Simulation summary

According to PBEsol ΔSCF on r2SCAN+rVV10 geometries, a W atom (in Cl5W; bonded to 5 Cl, and to O of the surface) of reacted WCl6 (split into Cl5W (on Hf and O) and Cl (on Hf)) on bare monoclinic-phase HfO2 (-111) substrate (surface coverage 0.76 nm⁻²) (remark: its lab check passed, but had no case like this; its calibration, in a metal, may not carry over; other products may be lower; less sure, as electrons probably drifted into a level that the hole pulls down; less sure for a transition metal in a compound) has a W 4f7/2 core ionization energy (relative to the vacuum level of the surface with no adsorbate, calibrated using one experimental peak) of 40.58 eV. According to r2SCAN meta-GGA, an O atom (bonded to 2 In and 1 Ga; to 3 In and 1 Ga without the defect; 3.71 Å from the defect) at an O vacancy with one H 3.2 Å away (charge -1; as H on metal; the missing O was bonded to 4 In; the metals nearest to the vacant site are In at 1.8 Å, In at 1.8 Å, In at 2.4 Å, In at 3.8 Å and In at 3.8 Å) in amorphous oxide of In and Ga in the atomic ratio 3:1 (remark: not checked against measurements; a learned potential made the glass; metals trap two of the electrons, and in HSE06 such forms are almost never as stable as charge +1; without the cell's charged background, about 0.2 eV higher per unit of positive charge; with the core hole its sign may differ) has an initial-state oxygen 1s core-electron binding energy minus its mean value in the film without defects of -0.16 eV and an initial-state contribution to the O 1s binding energy shift, referenced to the same atom with no defect present of -0.12 eV. According to r2SCAN meta-GGA, the substitutional-interstitial Ti-C pair (Ti on the Co site) in Co (space group Fm-3m) (cell with 108 lattice sites, defect–defect distance 3.92 Å, 1 bridging host atom, C 6-fold coordinated to Co) (remark: not checked against measurements; r2SCAN overstates cobalt's moment) has a binding energy (positive for attraction) of 0.025 eV. At the DFT (PBEsol) level, the band of the O-H stretch of weakly hydrogen-bonded OH bonded to Mo and Si (2 modes per cell) at the reacting site after the step O-H* + MoO2Cl2 → O-MoO2Cl* + HCl on OH-functionalized 4H-SiC(0001) with one group per top-layer Si atom (A_cell = 1.0 nm²) (remark: an idealized termination; the product may have lower forms) shows an avg. bond length (stretching bonds) of 0.993 Å. According to harmonic transition-state theory on optB88-vdW//rev-vdW-DF2, dissociation of adsorbed SiH3CH3 into SiH2CH3* and H* on Si-terminated NiSi2(111) bearing 1.7 PF3 per nm² (lateral cell area: 1.15 nm²) (remark: the same calculation in rev-vdW-DF2 missed its lab check on clean surfaces' barriers) has a log10(k_f/s⁻¹) at 200 °C of 2.4, a log10(k_f/s⁻¹) at 300 °C of 4.0, a log10(k_f/s⁻¹) at 400 °C of 5.1 and a decadic logarithm of the reactive sticking coefficient at 300 °C in the absence of blocking by the layer of -7.1. According to HSE06-D3(BJ)//r2SCAN+rVV10, the etch step F2(g) → F (on a further I) + F (on a further I), with none of the surface's bonds parted, and I-I formed (the first reaction of F2 near the Ge-Ge dimer bond of (*Ge)2(*GeI)GeI) on (100) germanium with a 2×1 dimer reconstruction and every dimer atom singly I-terminated (1.28 nm² slab model) (remark: its k-points omit Γ, so the gap may be too wide) has a calculated pre-reaction bandgap of the thin slab with surface states of 1.51 eV, a vacuum-referenced highest occupied eigenvalue of the slab prior to the step of -5.81 eV, an energy of the lowest unoccupied state of the initial slab, referenced to vacuum of -4.30 eV and a calculated gap between the highest occupied and lowest unoccupied levels of the thin slab with adsorbed products, including surface states of 1.52 eV. According to transition-state theory on r2SCAN+rVV10, the reaction Si-CH3 + HBr → Si-Br + CH4 of one molecule with one Si-CH3 bond in organosilicate glass (SiCOH) with one methyl group to each Si (modelled as Si22C22O33H66) (at one 1.85 Å bond picked for a low transition state, with the attacked Si bonded to 2 O and 2 C, and the leaving C to 3 H and 1 Si at angles of 111°, 111° and 113° to the bond) (remark: not checked against measurements; the glass is a bond-switching model; no tunnelling or back reaction) has a log₁₀ A (pre-exponential factor A in s⁻¹, with zero-point correction, 900 °C) of 11.9. According to HSE06-D3(BJ)//r2SCAN+rVV10, the ligand transfer F* + Si(CH3)3(OCH3) → OCH3* + SiF(CH3)3, which hands OCH3 to a top Li atom (originally bonded to 5 F) on (100)-oriented LiF surface (A = 1.18 nm² per surface cell) (remark: not checked against measurements; a surface atom is also pulled from its site) has a reaction energy to the adsorbed products, referenced to the separated reactants, excluding desorption of 1.21 eV. At the HISS level, a N interstitial defect (N_i) in sapphire (Al2O3) (spin-polarized, total moment 1 μB at charge state +2 and 2 μB at charge state +1) (remark: the same atoms are lower as another defect; a lower electronic state was found; one vibration describes it poorly; such values missed their lab check) shows a Huang-Rhys parameter for charge state +2, from the relaxed geometry of charge state +1 of 27, an effective vibrational quantum ħΩ at charge +2 along the generalized coordinate Q between charge states +2 and +1 of 110 meV, a Huang-Rhys parameter for charge state +1, from the relaxed geometry of charge state +2 of 110 and an effective vibrational quantum ħΩ at charge +1 along the generalized coordinate Q between charge states +2 and +1 of 53 meV. According to B3LYP-D4/C-PCM, the aqueous cleavage of the Si-O bond of SiF3-OPO(OH)2 (a cluster model of phosphosilicate glass) by water (helped by H3PO4) (3 further explicit waters, etchant at 1 mol/L, associative path) (remark: this method missed its lab check) has a free-energy increase ΔG at 25 °C between the two states identified by ωB97M-V as setting the barrier of 27.5 kJ mol⁻¹. At the r2SCAN+rVV10 level, the reaction Si-Si + NH3 → Si-NH2 + H-Si of one molecule with one Si-Si bond in Si-rich a-SiN:H with 13 at.% H (Si52N56H16 model) (at one 2.37 Å bond picked for a low product, with the attacked Si bonded to 3 N and 1 Si, and the leaving Si to 3 N and 1 Si at angles of 98°, 98° and 117° to the bond, in the product) (remark: the glass is a bond-switching model) shows a Bader charge on Si at the site of attack of 3.09 e, a Bader charge of the leaving silicon of 2.96 e, a Bader effective charge of the N atom originating from the molecule of -1.62 e and a Bader charge on the transferred H atom of -0.66 e. According to rev-vdW-DF2, a single Mn_ad on bare, dimerized Si(100) (buckled, p(2×2)) (remark: the same calculation in r2SCAN+rVV10 missed its lab check on metal adatoms; the adatom is metastable, as it's lower once it enters or rearranges the surface; functionals disagree on its spin) has an adatom adsorption energy E_ads (gas-phase atom as zero, negative if bound) of -2.834 eV. At the r2SCAN ΔSCF on r2SCAN+rVV10 geometries level, a C atom (bonded to 3 H and Al; one of 2 alike) of intact adsorbed AlMe2(OiPr) on bare Cu(111) surface (surface coverage 0.67 nm⁻²) (remark: its lab check passed, but had no case like this) shows an E_B(C 1s) (E_F = 0, calibrated to one experimental line) of 282.82 eV. According to DFT (PBEsol), boron migration along a Σ5 [001](310) symmetric tilt grain boundary of bcc-Mo (remark: the same calculation in r2SCAN missed its lab check) has an energy of B in the substitutional position above its ground-state configuration there of 2.14 eV and an interstitial boron energy relative to the most stable boron state there of 0.00 eV. At the r2SCAN+rVV10 level, a C atom (bonded to 3 H and C; one of 12 alike) of intact adsorbed Hf(OtBu)4 on bare Ru(0001) surface (surface coverage 0.63 nm⁻²) shows a smallest bonded C–H distance of 1.09 Å, a maximum bond distance r_max(C–H) of 1.10 Å, a bonded C–C distance of 1.52 Å and a Δz above the uppermost heavy atom of the adsorbate-free surface of 3.2 Å. At the HSE06 ΔSCF on r2SCAN geometries level, the metal atom (of those within 4 Å) whose 1s level changes most at interstitial H (charge +1) in InGaZnO4 in a low-density amorphous state at 5.53 g/cm³ (remark: not checked against measurements; a learned potential made the glass; some sites aren't minima in HSE06; some sites include a lasting rearrangement of the glass) shows a 1σ spread of the Zn 2p core-level binding-energy shift over 13 sites where that atom is Zn of 0.25 eV. At the DD-RSH-CAM level, Ru on the Al site (Ru_Al) in In3AlAs4 (space group P-43m) (ordered alloy) (remark: a charge may not be stable) shows a lowest stable charge state q of -1 e. According to RPBE//r2SCAN+rVV10, the reaction Zr-O-H* + SiH3(NiPr2) → Zr-O-SiH3* + HNiPr2 (next cycle's ligand exchange; following O-H* + ZrCl4 → O-ZrCl3* + HCl and then O-ZrCl3* + H2O → O-ZrCl2(OH)* + HCl and then O-ZrCl2(OH)* + H2O → O-ZrCl(OH)2* + HCl and then O-ZrCl(OH)2* + H2O → O-Zr(OH)3* + HCl; the grafted Zr is bonded to one O and one OH of the surface) on OH-terminated α-cristobalite SiO2(101) with 4.9 OH nm⁻² as single silanols (lateral cell size 1.63 nm²) (remark: not checked against measurements; the by-product is still bonded) has a ΔE_rxn from separated reactants to products still adsorbed on the surface of -0.14 eV and a desorption energy of the gas-phase product of -0.53 eV. According to HSE06 on r2SCAN geometries, a Zn atom (neighbours O at 1.92, 1.96 and 1.99 Å; H at 1.61 Å; nearest metal Zn at 2.84 Å; 1.61 Å from the defect) at an O vacancy holding two H (charge 0; as two H on metals; the missing O was bonded to 4 Zn; nearest metals Zn at 1.6 Å, Zn at 2.1 Å, Zn at 2.1 Å, Zn at 2.7 Å and Zn at 3.5 Å) in amorphous Ga-Zn oxide (Ga:Zn = 1:5) (remark: such values missed their lab check; a learned potential made the glass; includes a lasting rearrangement of the glass) has a ⁶⁷Zn quadrupolar coupling constant C_Q of 14.9 MHz and a quadrupole asymmetry parameter η of 0.59. According to harmonic transition-state theory on rev-vdW-DF2, the conversion of adsorbed Ir(acac)2 and adsorbed O to adsorbed Ir(CH3C(O)CHC(CH2)O)(acac) and adsorbed OH on Ir(100) (acac: acetylacetonate) (remark: this method missed its lab check on barriers; the barrier may be too low, as DFT didn't follow the whole path; the barrier may be far too high, as the path may not begin at the reactant's lowest pose) has a log10 of the forward rate constant in s⁻¹ at 200 °C, per site at unit coverages of -1.1, a log10 of the forward rate constant in s⁻¹ at 300 °C, per site at unit coverages of 1.0, a log10 of the forward rate constant in s⁻¹ at 400 °C, per site at unit coverages of 2.6 and a log10(k_rev/s⁻¹) at 300 °C, per site at unit coverages of -4.1. According to LDA on r2SCAN+rVV10 geometries, a free-standing Hf0.5Zr0.5O2 slab (parent phase: polar orthorhombic Pca21, orientation: (101), cation layers: 8) (1×2 slab, polar along c, layer-by-layer Hf/Zr ordering, each 74 Å² cell carrying 1 added F⁻ on its positive face and 1 F in place of O on its negative face) (remark: not checked against measurements; includes the effect of the field from its faces' net charge; the bare film is only metastable) has a reaction energy per pair of surface charges added to the bare film, consuming HF and releasing H2O (negative = favorable) of -4.634 eV. At the optB86b-vdW on r2SCAN geometries level, Ca on Si's site in IrSi (space group Pnma) (remark: not checked against measurements; may not be converged with the cell's size) shows a dissolution energy of Ca with elemental bulk Ca and Si as reference states of 2.42 eV. At the r2SCAN meta-GGA level, a Zn atom (bonded to 4 O; 3.20 Å from the defect) at interstitial H (charge -1; as a hydroxyl; nearest metals Zn at 2.2 Å, Ga at 2.2 Å, In at 2.7 Å, Zn at 2.8 Å and Ga at 3.1 Å) in amorphous In-Ga-Zn-O (In:Ga:Zn = 1:2:1) (remark: not checked against measurements; a learned potential made the glass; metals trap two of the electrons, and in HSE06 such forms are almost never as stable as charge +1; without the cell's charged background, about 0.2 eV higher per unit of positive charge; with the core hole its sign may differ) shows an initial-state zinc 1s core-electron binding energy minus its mean value in the film without defects of 0.19 eV and an initial-state contribution to the Zn 1s binding energy shift, referenced to the same atom with no defect present of -0.03 eV. At the DD-PBE0 on HSE06 geometries level, the Al–Ta complex (Al_Sn–Ta_Sn) in tetragonal rutile SnO2 (charge +1, spin 1/2, about Cs symmetry, nucleus: Ta with 6 O at 1.92 to 2.06 Å, part of the defect, 4.7 Å from the atom with the most spin) (remark: transition-metal guests' couplings missed their lab check; the isotropic part lacks core polarization) shows an A_dip(¹⁸¹Ta) (A∥ = A_iso + 2A_dip) of 0.08 MHz. According to RPBE on rescaled r2SCAN geometries, an isolated 0.66 nm thick (112) slab of NbP (space group I41md) (6-atomic-layer slab with inequivalent surfaces, ordered H overlayer adsorbed on the Nb-terminated top at a coverage of 3.4 atoms nm⁻², current in the [11-1] direction at 300 K) (remark: not checked against measurements) has a ballistic conductance per unit width for a Fermi level shift of -0.2 eV of 2.03 G₀/nm, a ballistic conductance per unit width for a Fermi level shift of -0.1 eV of 2.18 G₀/nm, a ballistic conductance per unit width for a Fermi level shift of +0.1 eV of 2.63 G₀/nm and a ballistic conductance per unit width for a Fermi level shift of +0.2 eV of 2.23 G₀/nm. According to PBEsol on HSE06 geometries, Os on the Ti site (Os_Ti) in tetragonal SrTiO3 (charge 0, spin 1, about C1 symmetry, nucleus: O with 1 Ti at 1.89 Å, 1 Os at 2.00 Å and 2 Sr at 2.69 to 2.70 Å, 2.0 Å from the atom with the most spin) (remark: some of the distortion may be the host's own) has an isotropic hyperfine interaction with the oxygen-17 nucleus of 0.42 MHz, a ¹⁷O anisotropic hfi parameter (A∥ − a)/2 of -2.68 MHz, an e²qQ/h for ¹⁷O of -3.25 MHz and a spin-up minus spin-down electron count in the atom's Voronoi cell of 0.052 electrons. According to r2SCAN+rVV10, the reaction H2O(g) → OH* + H* (dissociative adsorption; OH goes to the Ga atom and H to the Sb atom) at two bonded surface atoms (bare Ga and bare Sb) on bare GaSb(110) surface (lateral cell area of 1.58 nm²) has a transition-state interatomic distance of the O–Ga bond made in the reaction of 1.90 Å, a transition-state interatomic distance of the H–Sb bond made in the reaction of 1.90 Å, a TS bond length of the O–H bond that is cleaved of 1.48 Å and a lower bound on ν_imag at the transition state of 877 cm-1. According to r2SCAN + Kubo-Greenwood on PBEsol geometries, antisite disorder in Al3Y (space group P63/mmc) (long-range order parameter 0.00, where 1 is ordered and 0 random, atoms at rest, averaged over directions) (remark: not checked against measurements; the lattice partly rebuilt itself on relaxing; a cell changed shape, which a film might not allow) has a residual resistivity ρ_0 of 128 uOhm cm. At the DD-PBE0 on HSE06 geometries level, the N–Zn complex (N_O–Zn_In) in bixbyite In2O3 (space group Ia-3) (charge +3, spin 1/2, on the In site with 6 O at a mean 2.19 Å, about C1 symmetry, nucleus: In with 5 O at 2.07 to 2.17 Å, 3.69 Å from the atom with the most spin) (remark: the isotropic part lacks core polarization) shows an indium-115 isotropic HFC constant of -6.22 MHz and an axial hyperfine parameter b for indium-115 (with A∥ = a + 2b) of 0.43 MHz. At the r2SCAN ΔSCF on HSE06 geometries level, an Al atom (bonded to 3 O at 1.77 to 2.17 Å and 1 C at 1.91 Å; 2.1 Å from the defect's centre; 0.9 Å into the amorphous Al2O3 from the interface at the C face (000-1) of 4H-SiC) at an O vacancy (charge +2; 1.8 Å into the amorphous Al2O3 from the interface at the C face (000-1) of 4H-SiC) in a stack of Al2O3/4H-SiC(0001) interface (remark: atoms' shifts narrowly missed their lab check; one small model of the interface; includes a wider rearrangement of the stack; atoms move off their sites; the frozen core made Al's shifts 12% off in test molecules) shows an Al 2p core-level shift relative to the same atom in the defect-free structure of 1.15 eV. According to HSE06-D3(BJ)//r2SCAN+rVV10, the etch step (*Ge)2(*SiCl)GeCl → the surface without it + GeCl2(g) (GeCl2 leaving, with its neighbour's Cl; once the site has reacted with 1 Cl2) on bare Si0.5Ge0.5(100), with buckled dimers (p(2×2)) (1.22 nm² cell) (remark: for the first to leave a perfect terrace; its k-points omit Γ, so the gap may be too wide; one random arrangement of the alloy) has a calculated HOMO–LUMO gap of the thin slab after the step (including surface states, any gaseous product removed) of 0.62 eV, a position of the slab's highest occupied electronic level after the step and loss of any gaseous product (vacuum level set to zero) of -5.05 eV and a slab LUMO energy vs. vacuum after reaction, with any gas-phase product removed of -4.44 eV. At the BEEF-vdW on rev-vdW-DF2 geometries level, an ordered monolayer of the carboxylic acid C13H26O2 (R-COOH → RCOO* + H*, R = dodecyl, H* on a surface anion) on bare wurtzite ZnO(10-10) (2.98 molecules per square nanometre, with 1 in the computational cell) (remark: not checked against measurements) shows a ΔE_rxn per molecule (vs uncoated surface + gas, negative if favourable) of -2.94 eV.